First-principles data

[r2SCAN ΔSCF on HSE06 geometries] pseudomorphic Al0.25Ga0.75N on GaN(0001), Ga atom (bonded to 3 N at 1.90 Å; 2.1 Å from the defect's centre; 0.9 Å into the GaN from the interface at the Ga face (0001) of GaN) at an N vacancy with added H (charge +2; 1.4 Å into the GaN from the interface at the Ga face (0001) of GaN) in a stack (remark: atoms' shifts narrowly missed their lab check; one small model of the interface; the alloy is an ordered stand-in; the passivant doesn't stay bonded at the defect): Ga 2p core-level shift relative to the mean binding energy inside defect-free GaN = 1.37 eV
[r2SCAN+rVV10] 5-layer stack of InSe in AbbA BccB CaaC AbbA CaaC stacking, site order: bottom to top, uppercase = anion: Δz between the facing atomic planes of layers 1 and 2 (bottom layer = 1) = 3.121 Å, Δz between the facing atomic planes of layers 2 and 3 (bottom layer = 1) = 3.111 Å, Δz between the facing atomic planes of layers 3 and 4 (bottom layer = 1) = 3.111 Å, Δz between the facing atomic planes of layers 4 and 5 (bottom layer = 1) = 3.119 Å